Computed values

r2SCAN predicts that a Pb_{Mo} center (14-fold site) in orthorhombic Mo-Cr compound Mo₄Cr₃ [Cmmm] (1 out of 16) has a ΔE_sub of 2.0 eV. SevenNet-l3i5 (machine-learned potential) gives a Sr_{K} center (10-fold site) in tetragonal K₅PdO₂Br [P4/mmm] (1 out of 20) a ΔE_sub of -0.4 eV. r2SCAN predicts that Mo substituting for Nb in TaNb2C2 [R-3m] (1 in 14) has a ΔE_sub of 0.9 eV. r2SCAN predicts that an O_{N} center in rhombohedral calcium subnitride [R3̄m] (1 out of 16) has a ΔE_sub of -3.7 eV. MACE-MPA-0 (machine-learned potential) gives a C_{N} center (next to 1 Al and 3 In) in rhombohedral indium aluminum nitride InAlN₂ [R3m] (1 out of 16) a ΔE_sub of 2.8 eV. r²SCAN+SOC gives a Cd_{In} center in trigonal Hf-Fe-In compound Hf₃Fe₂In₃ [P31m] (1 out of 9) (remark: doubtful: it includes the strain energy of another functional's geometry) a ΔE_sub of 0.4 eV. LDA gives a Pb_{Si} center (4-fold site) in monoclinic calcium nickel silicide CaNiSi₂ [C2/c] (1 out of 16) (remark: doubtful: it includes the strain energy of another functional's geometry) a ΔE_sub of 1.7 eV. PBEsol gives a F_{N} center (site 1 of 3) in rhombohedral Ti₄CrC₂N₃ [R3m] (1 out of 12) a ΔE_sub of -0.9 eV.